Computed values

## La2Cu2O5(1 0 0) surface (space group Pbam, orthorhombic), thickness t = 8.1 Å
hybrid DFT (HSE06) results
remark: doubtful: it includes the strain energy of another functional's geometry
specific surface energy: 1.4 J m-2

## CsLiHgSe2 (space group Cmme, orthorhombic), Cu_Hg defect, substituted fraction x = 1/6
r²SCAN+D3(BJ)-ATM results
cell spin magnetic moment: 1 μB
maximum atom-resolved spin moment: 0.231 μB

## K2CuNbSe4 (space group Fddd), (100) surface, 4.3 Å film
DFT (r2SCAN) results
remark: doubtful: a missing or small moment may come from starting with too little spin, or none
specific surface energy: 0.9 J m-2

## K3NbSe2Te2 (space group Fmm2), (110) surface, 20.2 Å film
DFT (PBEsol) results
computed band gap: 1.3 eV